Computed values

Task: estimate the r2SCAN ΔSCF on r2SCAN+rVV10 geometries result for a C atom (bonded to H and 2 C, and to 2 Mo of the surface; one of 2 alike) of intact adsorbed RuCp2 on bare (110)-oriented molybdenum surface (adsorbate coverage of 0.89 per nm²) (remark: its lab check passed, but had no case like this; partly dissociated, with a bond stretched by over 18%).
Answer: C 1s BE (vs. E$_F$, one-point calibration to experiment) 284.11 eV

Q: What does PBEsol on HSE06 geometries give for a N$_\text{P}$-S$_\text{P}$ pair in GaP (gallium(III) phosphide) (charge 0, spin 1/2, about Cs symmetry, nucleus: Ga with 3 P at 2.34 to 2.35 Å and 1 S at 2.40 Å, 4.31 Å from the atom with the most spin) (remark: this charge is never the stable one)?
A: The N↑ − N↓ in the atom's Voronoi cell is 0.035 electrons.

Task: estimate the r2SCAN result for an O atom (bonded to 2 In and 1 Ga; 3.11 Å from the defect) at an O vacancy with one H 3.6 Å away (charge -1; as H on metal; the missing O was bonded to 3 In; the metals nearest to the vacant site are Ga at 1.7 Å, In at 1.7 Å, In at 2.3 Å, In at 3.1 Å and In at 3.1 Å) in amorphous In-Ga-Zn oxide (In:Ga:Zn = 3:1:1) (remark: such values missed their lab check; a learned potential made the glass; it may ionize in a larger cell; metals trap two of the electrons, and in HSE06 such forms are almost never as stable as charge +1).
Answer: nuclear quadrupole coupling constant C_Q of ¹⁷O 5.00 MHz and electric-field-gradient (EFG) asymmetry η 0.60

Task: estimate the r2SCAN+rVV10 result for single Ta atom on suspended monolayer h-BN with a B monovacancy, 2% biaxial tension applied (remark: this method missed its lab check).
Answer: E$_{ads}$ at the most favorable site, referenced to the isolated atom, positive for binding 11.91 eV, energy at the penetration transition state, referenced to the free atom -11.23 eV, relative energy of the deepest site (zero: Ta atom in its bulk) -3.61 eV, energy at the through-sheet saddle point with respect to bulk tantalum -2.93 eV, energy of the most strongly bound site measured from the adatom state on the pristine sheet -11.00 eV and energy relative to an adatom on the pristine sheet at the transition state for passing through -10.32 eV

Q: What does harmonic transition-state theory on r2SCAN+rVV10//rev-vdW-DF2 give for the reaction Ru(dmbd)(CO)3* → Ru(CH3C(CH2)C(CH2)CH2)(CO)3* + H* on Al-terminated RuAl(100) precovered with 1.2 dmbd per nm² (1.61 nm² cell, dmbd: 2,3-dimethylbutadiene) (remark: the same calculation in rev-vdW-DF2 missed its lab check on clean surfaces' barriers; the barrier may be far too high, as the path may not begin at the reactant's lowest pose; may be too fast, as any rise to the separated fragments isn't counted)?
A: The log₁₀ of the forward rate constant k$_f$ (s⁻¹) at 200 °C is -3.9, the log₁₀ of the forward rate constant k$_f$ (s⁻¹) at 300 °C is -1.0 and the log₁₀ of the forward rate constant k$_f$ (s⁻¹) at 400 °C is 0.9.

Task: estimate the HSE06 on r2SCAN+rVV10 geometries result for Cd-substituted wurtzite ZnO (8.33% cation-site substitution) (ε = +2% (biaxial), (0001) film, Zn$_{44}$Cd$_4$O$_{48}$ SQS supercell, collective wurtzite-to-wurtzite inversion via the layered-hexagonal geometry).
Answer: calculated bandgap energy (at the transition state) 2.6 eV

Q: What does rev-vdW-DF2 give for an ordered monolayer of the phosphonic acid C8H19O3P (R-PO(OH)2 → RPO3H* + ½ H2, R = octyl) on bare Re(0001) (5.08 molecules per nm², 1 per cell) (remark: not checked against measurements)?
A: The SAM formation energy per molecule vs the unfunctionalized surface and gas-phase precursor (negative if exothermic) is -2.90 eV, the area-normalised energy of reaction between the uncoated substrate and the vapour (negative when exothermic) is -14.7 eV/nm² and the substrate work function before coating is 5.29 eV.

Q: What does rev-vdW-DF2 on r2SCAN+rVV10 geometries give for one F atom on free-standing monolayer h-BN with a 21.8° tilt boundary of pentagons and heptagons, with B-B bonds (the relaxed defect's two sides differ, and one is called the upper) (remark: barely checked against measurements)?
A: The binding energy E$_b$ at the lowest-energy site (with respect to the isolated atom, positive for binding) is 3.51 eV, the E(adsorbed) − E(sheet) − ½E(F$_2$), deepest site is -2.33 eV and the ΔE$_{trap}$ at the deepest site (relative to a pristine-sheet adatom, negative if trapped) is -1.42 eV.